We ran HSE06 at r2SCAN's lattice on C on O's site next to interstitial H in β-Ga2O3 (space group C2/m) (charge +3, at a 3-fold site of O, C1 but nearly Cs symmetry, local vibrational mode: the highest of 5, mainly a stretch of C-H) and found that its harmonic wavenumber is 3071 cm-1.
When antisite carbon on the silicon sublattice neighboring hydrogen in an interstitial position in 4H-silicon carbide (4H polytype, charge +1, Cs symmetry, local vibrational mode: the 2nd highest of 6) is calculated with HSE06 at r2SCAN's lattice (remark: may lie within the host's longitudinal optical band), the harmonic wavenumber (96-site cell, one k-point) is 1035 cm-1.
When Ga on Al's site next to interstitial H in alpha-Al2O3 (space group R-3c) (charge +1, C1 symmetry, local vibrational mode: the highest of 3, mainly a stretch of O-H) is calculated with HSE06 at r2SCAN's lattice (remark: rough, as the stretch pulls hard on its neighbours), the harmonic wavenumber is 3282 cm-1.
We ran rev-vdW-DF2 on the band of the S-H stretch of SH2 bonded to Zn (the 3rd highest in wavenumber of 6 such; one mode per cell) on zinc-blende ZnS(110), with one H2S for each top Zn, a third of them split into SH and H (1.2 nm² cell) and found that its harmonic wavenumber is 2223 cm-1.
We ran PBEsol on the band of the symmetric Si-H stretch of SiH3 bonded to Si (one mode per cell) at the reacting site after the step SiH3Cl(g) → SiH3* + Cl* (at two bonded surface atoms (bare Si and bare Si)) on otherwise H-covered Si(110) (1.3 nm² cell) (remark: the product may have lower forms) and found that its harmonic wavenumber is 2129 cm-1.
We ran ωB97X-D3(BJ) on gaseous SiHBr2⁻ (singlet, anion of: dibromosilyl radical) and found that its harmonic wavenumber (mode 1 of 6 in ascending order) is 97 cm-1, its harmonic wavenumber (mode 2 of 6 in ascending order) is 314 cm-1, its harmonic wavenumber (mode 3 of 6 in ascending order) is 333 cm-1, its harmonic wavenumber (mode 4 of 6 in ascending order) is 728 cm-1, its harmonic wavenumber (mode 5 of 6 in ascending order) is 744 cm-1 and its harmonic wavenumber (mode 6 of 6 in ascending order) is 2007 cm-1.
We ran r2SCAN on a boron substitutional on silicon neighboring a boron substitutional on silicon in alpha-quartz silica (space group P3₂21) (charge -1, C1 symmetry, local vibrational mode: the 2nd highest of 3, shared by the defect's B and B, in a phonon gap) (remark: its lab check passed, but had no case like this; may lie within the host's longitudinal optical band) and found that its harmonic wavenumber is 910 cm-1 and its harmonic wavenumber (¹⁰B in place of ¹¹B at both of the defect's B) is 933 cm-1.
When an indium substitutional on gallium neighboring hydrogen in an interstitial position in gallium nitride (charge -1, Cs symmetry, local vibrational mode: the 3rd highest of 3) is calculated with r2SCAN, the harmonic wavenumber is 1202 cm-1, the harmonic wavenumber (72-site cell, one k-point) is 1205 cm-1 and the harmonic wavenumber (D in place of the defect's H) is 889 cm-1.
We ran r2SCAN+rVV10 on the band of the Ge-H stretch of GeH bonded to Ge and two Si (one mode per cell) at the reacting site before the step Si-H* + HfCl4 → Si-HfCl3* + HCl on Si0.5Ge0.5(100)-(2×1), with one H on each dimer atom (1.2 nm² cell) (remark: one random arrangement of the alloy) and found that its harmonic wavenumber is 2066 cm-1, its anharmonic wavenumber (Morse estimate) is 1985 cm-1 and its harmonic wavenumber with D in place of H is 1470 cm-1.
When the band of the wag of SiH2 bonded to C and Ge (mixed with the rock of CH3 bonded to Si; Si-C stretch of CH3 bonded to Si; one mode per cell) at the reacting site after the step SiH3CH3(g) → SiH2CH3* + H* (at two bonded surface atoms (bare Ge and bare Ge)) on otherwise H-terminated Ge(110) (1.4 nm² cell) is calculated with rev-vdW-DF2 (remark: the product may have lower forms), the harmonic wavenumber is 648 cm-1.
We ran HSE06 on O on S's site next to interstitial H in 2H-MoS2 (space group P63/mmc) (2H polytype, at the measured lattice, charge +1, C3v symmetry, local vibrational mode: the 2nd highest of 3, a bend or wag of H across its bond to O, 2-fold degenerate) and found that its harmonic wavenumber is 818 cm-1.
When the band of the bend of NH bonded to two Si (the highest in wavenumber of 3 such; one mode per cell) at the reacting site after the step N-H* + SiMe2(NMe2)2 → N-SiMe2(NMe2)* + HNMe2 on β-Si₃N₄(0001) with NH₂ and NH coverages of 6.0 and 6.0 nm⁻² (1.5 nm² cell) is calculated with PBEsol (remark: such values missed their lab check in r2SCAN+rVV10; the product may have lower forms), the harmonic wavenumber is 1221 cm-1.
When gaseous CuCl(OH) (name: chloro(hydroxo)copper) is calculated with ωB97X-D3(BJ), the harmonic wavenumber (mode 1 of 6 in ascending order) is 71 cm-1, the harmonic wavenumber (mode 2 of 6 in ascending order) is 150 cm-1, the harmonic wavenumber (mode 3 of 6 in ascending order) is 411 cm-1, the harmonic wavenumber (mode 4 of 6 in ascending order) is 673 cm-1, the harmonic wavenumber (mode 5 of 6 in ascending order) is 713 cm-1 and the harmonic wavenumber (mode 6 of 6 in ascending order) is 3864 cm-1.
When a silicon substitutional on hafnium neighboring a strontium substitutional on hafnium in baddeleyite-type hafnium oxide (charge -2, C1 symmetry, local vibrational mode: the highest of 3, mainly a stretch of O-Si) is calculated with PBEsol at r2SCAN's lattice (remark: its lab check passed, but had no case like this), the harmonic wavenumber is 956 cm-1.
When the band of the rock of GeH3 bonded to Si (mixed with the motion of the slab's own bonds; 2 modes per cell) at the reacting site after the step GeH4(g) → GeH3* + H* (at the two atoms of one dimer (bare Si and bare Si)) on clean Si0.25Ge0.75(001)-2×1 (2.5 nm² cell) is calculated with PBEsol (remark: the product may have lower forms), the harmonic wavenumber (intensity-weighted mean) is 445 cm-1.
We ran ωB97X-D3(BJ) on gaseous HfO(OH)⁺ (singlet, cation of: hydroxooxohafnium) and found that its harmonic wavenumber (mode 1 of 6 in ascending order) is 231 cm-1, its harmonic wavenumber (mode 2 of 6 in ascending order) is 536 cm-1, its harmonic wavenumber (mode 3 of 6 in ascending order) is 604 cm-1, its harmonic wavenumber (mode 4 of 6 in ascending order) is 766 cm-1, its harmonic wavenumber (mode 5 of 6 in ascending order) is 1024 cm-1 and its harmonic wavenumber (mode 6 of 6 in ascending order) is 3885 cm-1.
When a carbon substitutional on oxygen neighboring a strontium substitutional on hafnium in HZO (space group Pc) (polar orthorhombic phase, Hf and Zr in alternate (001) planes, charge +4, at a 3-fold site of O, C1 symmetry, local vibrational mode: the 2nd highest of 5) is calculated with PBEsol at r2SCAN's lattice (remark: its lab check passed, but had no case like this; the structure changed as it relaxed), the harmonic wavenumber is 1426 cm-1.
We ran HSE06 at r2SCAN's lattice on interstitial H in monoclinic ZrO2 (space group P21/c) (charge -1, C1 symmetry, local vibrational mode: the 3rd highest of 3) and found that its harmonic wavenumber is 970 cm-1.